* Cu_Co at the Σ9 (221)[1-10] STGB in fluorite-type CoSi<sub>2</sub>, 0.79 solutes per nm² of boundary: PBEsol + Landauer transport (remark: the same calculation in r2SCAN missed its lab check on pure metals' clean boundaries; may not be converged) RA_doped − RA_clean 0.050 fΩ m², resistance-area product 1.94 fΩ m², average electron reflection coefficient 61.5 %, Landauer–Büttiker conductance per unit area 0.3162 ×10¹⁵ S/m²
* interstitial C atom at the asymmetric Σ75 interface joining (3 -4 0) and (2 -11 10) faces of fcc Ir grains, 52.2° misorientation, position 51 in the MLIP stability order of 160 sites (most stable = 1), coverage of 0.9 solute atoms per nm²: PBEsol + spin-orbit coupling + Landauer transport (remark: the same calculation in r2SCAN missed its lab check on pure metals' clean boundaries) RA_doped − RA_clean 0.008 fΩ m², resistance-area product 0.620 fΩ m², R̄ (incident from (3 -4 0) grain) 54.8 %, R̄ (incident from (2 -11 10) grain) 54.2 %, Landauer–Büttiker conductance per unit area 0.8798 ×10¹⁵ S/m²
* Cu-doped Σ3 (111)[1-10] coherent twin grain boundary of fcc Al, Al-site substitution, solute areal density 1.21 nm⁻²: r2SCAN + Landauer transport (remark: this method missed its lab check on pure metals' clean boundaries; the solute hardly binds there; the solute's site lies off the boundary plane; the functionals differ widely on the added resistance; may not be converged) RA_doped − RA_clean -0.012 fΩ m², resistance-area product 0.124 fΩ m², average electron reflection coefficient 14.7 %, Landauer–Büttiker conductance per unit area 1.192 ×10¹⁵ S/m²
* Ta at the Σ27 (115)[1-10] symmetric tilt grain boundary in fcc Cu, substituting for Cu, 1.0 solute atoms per nm²: LAK + Landauer transport (remark: the same calculation in r2SCAN missed its lab check on pure metals' clean boundaries; may depend on the cell's size; may not be converged; the boundary changed form in its last relaxation) RA_doped − RA_clean 0.22 fΩ m², resistance-area product 0.345 fΩ m², average electron reflection coefficient 28.0 %, Landauer–Büttiker conductance per unit area 0.8114 ×10¹⁵ S/m²
* Cu at the Σ3 (112)[1-10] symmetric tilt grain boundary in fcc Rh, substituting for Rh, 2.83 solute atoms per nm²: PBEsol + Landauer transport (remark: the same calculation in r2SCAN missed its lab check on pure metals' clean boundaries; may not be converged) RA_doped − RA_clean 0.072 fΩ m², resistance-area product 0.457 fΩ m², average electron reflection coefficient 51.3 %, Landauer–Büttiker conductance per unit area 1.122 ×10¹⁵ S/m²
* Σ5 (210)[001] symmetric tilt GB in CsCl-type RuAl with Ti on Al sites, 2.51 solutes per nm² of boundary: r2SCAN + Landauer transport (remark: this method missed its lab check on pure metals' clean boundaries; the solute hardly binds there; the solute's site lies off the boundary plane; may not be converged) RA_doped − RA_clean 0.11 fΩ m², resistance-area product 1.92 fΩ m², average electron reflection coefficient 71.9 %, Landauer–Büttiker conductance per unit area 0.3753 ×10¹⁵ S/m²
* Si at the Σ9 (114)[1-10] symmetric tilt grain boundary in bcc W, substituting for W, 2.35 solute atoms per nm²: PBEsol + Landauer transport (remark: the same calculation in r2SCAN missed its lab check on pure metals' clean boundaries; may not be converged; the boundary changed form in its last relaxation) RA_doped − RA_clean 0.1 fΩ m², resistance-area product 1.33 fΩ m², average electron reflection coefficient 55.9 %, Landauer–Büttiker conductance per unit area 0.4202 ×10¹⁵ S/m²
* substitutional W on the Al site at the Σ7(321)[-111] symmetric tilt grain boundary in CsCl-type NiAl, 3.26 solutes per nm² of boundary: r2SCAN + Landauer transport (remark: this method missed its lab check on pure metals' clean boundaries; may not be converged) RA_doped − RA_clean 0.546 fΩ m², resistance-area product 1.29 fΩ m², average electron reflection coefficient 57.4 %, Landauer–Büttiker conductance per unit area 0.4463 ×10¹⁵ S/m²
* Ru on the Ni site at the (111) twin boundary in MnP-type NiSi, 2.63 solutes per nm² of boundary: LAK + Landauer transport (remark: the same calculation in r2SCAN missed its lab check on pure metals' clean boundaries; may not be converged) RA_doped − RA_clean -0.050 fΩ m², resistance-area product 1.57 fΩ m², average electron reflection coefficient 48.8 %, Landauer–Büttiker conductance per unit area 0.3106 ×10¹⁵ S/m²
* Ta substituting for Al at the Σ5 (310)[001] symmetric tilt grain boundary in θ-CuAl2, 1.1 solutes per nm² of boundary: PBEsol + Landauer transport (remark: the same calculation in r2SCAN missed its lab check on pure metals' clean boundaries; may include another fault beside the boundary; may not be converged) RA_doped − RA_clean 0.222 fΩ m², resistance-area product 0.669 fΩ m², average electron reflection coefficient 39.0 %, Landauer–Büttiker conductance per unit area 0.5834 ×10¹⁵ S/m²
* Mn in the Σ11 (332) symmetric grain boundary with a [1-10] tilt axis in bcc Mo, Mo-site substitution, solute areal density 1.07 nm⁻²: LDA + Landauer transport (remark: the same calculation in r2SCAN missed its lab check on pure metals' clean boundaries; what a magnetic solute adds depends strongly on the functional; the functionals differ on the solute's moment; may not be converged; its magnetic state is unsure) RA_doped − RA_clean -0.027 fΩ m², resistance-area product 0.842 fΩ m², average electron reflection coefficient 51.5 %, Landauer–Büttiker conductance per unit area 0.6123 ×10¹⁵ S/m²